ωB97M-V/SMD//B3LYP-D4 gives the first TS on the Si–N cleavage pathway for F⁻ attack on the SiCN model cluster Si(CH3)(NH2)2-NHSiH3 in aqueous solution (3 further explicit waters, etchant at 1 mol/L, associative path; at this point: Si-F forms) a Wiberg bond index (WBI) for the Si-N bond to the departing group of 0.76, an IAO charge on the central Si atom of 1.67 e, a partial charge on the leaving nitrogen from intrinsic atomic orbital analysis of -1.18 e and a bond order (Wiberg) of the nascent Si–F bond of 0.17.
r2SCAN meta-GGA gives W migration by the interstitial mechanism in diamond cubic Si [Fd-3m] (path: the lowest for long-range travel, charge +1) (remark: a change of spin could lower the barrier; this method missed its lab check) a volume of migration, defined as +∂Em/∂p of 12.2 Å^3, a rate of change of the diffusion barrier with equibiaxial tensile strain in the (001) plane of -93 meV/%, a min. dE_m/dε over orientations (uniaxial stress ∥ [110], tensile ε > 0) of -53 meV/% and a (∂Em/∂ε)_max over orientations, uniaxial stress along [110], tension positive of -34 meV/%.